Compound, System, Theory, Remark, Result
interstitially incorporated H close to where the HfO₂/SiO₂ stack meets a strained Si₀.₇₅Ge₀.₂₅(001) layer pseudomorphic to Si, "6.6 Å inside Si₀.₇₅Ge₀.₂₅ from interface 4, where its bottom (001) surface meets SiO₂, bonds to 2 Si in charge state +1 and to 1 Si in charge state -1", hybrid DFT (HSE06), one site in one model; a metastable level; this method missed its lab check, "vertical trap level above EV of Si₀.₇₅Ge₀.₂₅, charge state +1 → 0 0.73 eV; reorganisation energy released in charge state 0 after vertical charge transition from +1 0.09 eV; vertical trap level above EV of Si₀.₇₅Ge₀.₂₅, charge state 0 → +1 0.55 eV; reorganisation energy released in charge state +1 after vertical charge transition from 0 0.09 eV; total mass-weighted displacement, +1/0 1.3 amu^½ Å"
a Si dangling bond (backed by two O and one Si) near the interface of SiO2 on Si0.75Ge0.25(110) strained to Si, 1.4 Å into the amorphous SiO2 from interface 1, hybrid DFT (HSE06), one site in one model; this method missed its lab check, "vertical trap level above EV of Si₀.₇₅Ge₀.₂₅, charge state +1 → 0 0.98 eV; reorganisation energy released in charge state 0 after vertical charge transition from +1 0.63 eV; total mass-weighted displacement, +1/0 3.5 amu^½ Å"
Si vacancy near the interface of pseudomorphic Si₀.₇₅Ge₀.₂₅ on Si(001), "3.4 Å from interface 1 into the Si, bonded to 4 Si atoms", hybrid DFT (HSE06), one site in one model; one charge is only metastable; this method missed its lab check, "vertical trap level above EV of Si₀.₇₅Ge₀.₂₅, charge state +2 → +1 -0.07 eV; reorganisation energy released in charge state +1 after vertical charge transition from +2 0.09 eV; vertical trap level above EV of Si₀.₇₅Ge₀.₂₅, charge state +1 → +2 -0.26 eV; reorganisation energy released in charge state +2 after vertical charge transition from +1 0.10 eV; total mass-weighted displacement, +2/+1 2.3 amu^½ Å"